Calculated properties

Compound & Case & Theory & Remark & log10 of the rate constant of the forward reaction in s⁻¹ at 200 °C & log10 of the rate constant of the forward reaction in s⁻¹ at 300 °C & log10 of the rate constant of the forward reaction in s⁻¹ at 400 °C \\
\hline
SiH3N(CH3)2* → N(CH3)2* + SiH3* step on Si-terminated C54 TiSi2(111) at a pre-coverage of 8.8 Si nm⁻² & 1.36 nm² cell & harmonic transition-state theory on RPBE//rev-vdW-DF2 & the reactant is unbound in this method, so this means little & 5.5 & 6.6 & 7.4 \\